Calculated properties

With r2SCAN+rVV10, we obtain for LiBr (110) with a LiF (100) overlayer, coincidence cell 3 a work of separation of 0.242 J m-2, a closest atomic contact across the interface of 2.03 angstrom and an interface dipole of -1.82 eV.
With r2SCAN+rVV10, we obtain for Al2TiO5 (010) with an AlAs (110) overlayer a work of separation of 0.585 J m-2, a closest atomic contact across the interface of 1.83 angstrom and an interface dipole of 0.0946 eV.
Calculations on Ba2ZrO4 (001) with a NbAu2 (11-20) overlayer with r2SCAN+rVV10 (remark: this method failed a lab check: work of separation) yield a work of separation of 1.44 J m-2.
Calculations on P6/mmm ThIr5(11-21) on F-43m BAs(110) with r2SCAN+rVV10 (remark: this method failed a lab check: work of separation) yield a work of separation of 3.11 J m-2.